Ca₂FeSbO₆ in P2₁/m, at 4.5 GPa by PBE (remark: not the ground state) → a-axis length 5.456 Å, b 7.675 Å, lattice parameter c 5.603 Å, volumetric mass density 5.007 g/cm³, mean nearest-neighbor separation 2.051 Å, shortest Fe nearest-neighbour distance 1.969 Å
TiTaN₂ in R-3m by PBE → density of states within about 0.2 eV of the Fermi energy 0.434 states/eV per atom, average Fermi velocity 7.901 10⁵ m/s
SrCa₂F₆ in I4/mmm by GW (G0W0@PBEsol) → theoretical direct gap Eg,dir 10.54 eV
ScTaNb₂Mn₂ in Imm2, at 15 GPa by revPBE → density of states within about 0.2 eV of the Fermi energy 0.704 states/eV per atom
NiZnSn₂ in P-3m1, at 2.5 GPa by PET-OMat-S (machine-learned potential) → lowest zone-centre optic mode frequency (negative when imaginary) 107.7 1/cm
HfTiN₂ in P-6m2 by PET-OMAD-S (machine-learned potential) → cell volume per atom 10 Å³ per atom
VOClBr in Imm2 by PBE+D3(BJ) → cell volume per atom 20 Å³ per atom
ZnSnSb₂ in I-42d, at 2 GPa by MACE-MPA-0 (machine-learned potential) → lowest zone-centre optic mode frequency (negative when imaginary) 38.32 1/cm
Ba₄PbTi₅O₁₅ in P4/mmm by r2SCAN → E_form -3.3 eV atom⁻¹
Co2PAs in Pmc21 by PBEsol → a-axis length 3.336 Å, b 5.645 Å, lattice parameter c 5.132 Å, volumetric mass density 7.690 g/cm³, mean nearest-neighbor separation 2.227 Å, shortest As nearest-neighbour distance 2.284 Å
CrTiHfN₃ in I4mm by MACE-MPA-0 (machine-learned potential) → cell volume per atom 10 Å³ per atom
CoNi₂B₃ in Cmcm by PET-OMat-S (machine-learned potential) → polycrystalline shear modulus in the Voigt-Reuss-Hill approximation 115.3 GPa, isotropic Young's modulus in the Voigt–Reuss–Hill (VRH) scheme 302.8 GPa, total-energy difference E − E(ordered Amm2) -1.437 meV/atom, Poisson's ratio (Voigt–Reuss–Hill average) 0.313, vL (polycrystal) 7.632 km s⁻¹, aggregate shear-wave velocity VS 3.983 km s⁻¹